crystal; symmetry; method; net moment [μB/atom]
Ti6BiSb; F4132; PBE; 0.00
CoMnFeO4; Imma; r²SCAN+U; 0.29